First-principles data

1. Cr2 In1 O6 Ta1 (R3): r2SCAN (remark: doubtful: differences from other cells or methods may come from unequal k-meshes, smearings or other settings) maximum site-projected spin moment 3.518 μB
2. C2 P2 Ti3 V1 (P-3m1): r2SCAN near-Fermi-level density of states (DOS, window half-width ≈ 0.4 eV) 0.427 states/eV per atom, relative energy E_rel (reference: P3m1 ordering) -0.119 meV atom⁻¹